Simulation summary

| Crystal | Space group | Theory | Result | experimental value |
|---|---|---|---|---|
| LaMgAsI2 | P3m1, no. 156 | r2SCAN+rVV10 | density 4.94 g/cm³; energy above competing phases 64 meV/atom; cohesive energy 3.81 eV/atom | - |
| Pt2B | P63/mmc | r2SCAN+rVV10 | density 17.55 g/cm³; cohesive energy 6.37 eV/atom; states at Fermi level 0.608 per eV per atom | - |
| CsCl-type ZrRu | - | DFT-r2SCAN | density 9.22 g/cm³; energy above competing phases -224 meV/atom; states at Fermi level 0.24 per eV per atom | - |
| RbLa3Te4 | R-3m | DFT-r2SCAN | density 5.59 g/cm³; energy above competing phases 7 meV/atom; cohesive energy 4.50 eV/atom; states at Fermi level 0.46 per eV per atom | - |
| Nb2CI2 | P-3m1 | r2SCAN+rVV10 | density 7.03 g/cm³; energy above competing phases 115 meV/atom; cohesive energy 5.40 eV/atom; states at Fermi level 0.19 per eV per atom | - |
| KLu2Te6 | P4mm | r2SCAN+rVV10 | density 6.92 g/cm³; energy above competing phases 106 meV/atom; cohesive energy 3.82 eV/atom; states at Fermi level 0.16 per eV per atom | - |
| KHCO3 | P1 | DFT-r2SCAN | density 2.09 g/cm³; cohesive energy 4.83 eV/atom | - |
| Sr2UN3Br | P63/mmc, no. 194 | DFT-r2SCAN | density 6.06 g/cm³; energy above competing phases -80 meV/atom; cohesive energy 5.20 eV/atom | - |
| AuSiAs | Cc, no. 9 | optB86b-vdW | density 8.08 g/cm³; energy above competing phases -73 meV/atom | - |
| LuPt2Au intermetallic | P4/mmm, no. 123 | DFT-r2SCAN | density 18.37 g/cm³; energy above competing phases 1 meV/atom; cohesive energy 5.79 eV/atom; states at Fermi level 0.18 per eV per atom | - |
| PtBi2 | P-3m1 | r2SCAN+rVV10 | density 12.80 g/cm³; energy above competing phases 60 meV/atom; cohesive energy 3.95 eV/atom; states at Fermi level 0.59 per eV per atom | PtBi2 (pyrite, Pa-3): density 13.526 g/cm³ (298 K) |
| La2CoGaO6 | R-3 | r2SCAN+U | density 7.34 g/cm³ | - |